DFT results

Task: estimate the the study of a defect (r2SCAN, against HSE06's band edges) result for Ni_i in La3YO6 in R-3.
Answer: formation energy of the defect with the Fermi level at mid-gap, under growth conditions that favour it 1.92 eV and interstitial incorporation energy of nickel from its elemental phase, with the Fermi level at the centre of the band gap 1.92 eV

Q: What does the study of a defect (r2SCAN, against HSE06's band edges) give for Ni_i in pyrochlore Sc2Si2O7 in Fd-3m?
A: The formation energy of the defect with the Fermi level at mid-gap, under growth conditions that favour it is 4.75 eV and the midgap interstitial formation energy E_form relative to the elemental phase is 4.75 eV.

Q: What does the study of a defect (r2SCAN, against HSE06's band edges) give for Cl_i in Sc2O3 in R-3c?
A: The formation energy of the defect with the Fermi level at mid-gap, under growth conditions that favour it is 4.88 eV and the midgap interstitial formation energy E_form relative to the elemental phase is 3.68 eV.

Q: What does the study of a defect (r2SCAN, against HSE06's band edges, with one trapped carrier's self-interaction removed) give for B_Si in low quartz (SiO2)?
A: The formation energy of the defect with the Fermi level at mid-gap, under growth conditions that favour it is 0.70 eV.

Task: estimate the the study of a defect (r2SCAN, against HSE06's band edges) result for Al_Ti in TiSi2O6 in C2/c.
Answer: formation energy of the defect with the Fermi level at mid-gap, under growth conditions that favour it 0.72 eV and ΔHf of the defect at EF = E_VBM + Eg/2 on its energetically preferred site, in its most favorable growth limit 0.72 eV

Task: estimate the the study of a defect (r2SCAN, against HSE06's band edges, with one trapped carrier's self-interaction removed) result for Rh on W's site in Zn2WO4 in C2/c.
Answer: formation energy of the defect with the Fermi level at mid-gap, under growth conditions that favour it 5.89 eV and ΔHf of the defect at EF = E_VBM + Eg/2 on its energetically preferred site, in its most favorable growth limit 5.89 eV

Q: What does the study of a defect (r2SCAN+rVV10, against HSE06's band edges) give for P_S in α-As4S4?
A: The formation energy of the defect with the Fermi level at mid-gap, under growth conditions that favour it is 0.89 eV.

Task: estimate the the study of a defect (r2SCAN+rVV10, against HSE06's band edges) result for Sb on Se's site in Ag2SiSe3 in Cmc21.
Answer: formation energy of the defect with the Fermi level at mid-gap, under growth conditions that favour it 0.87 eV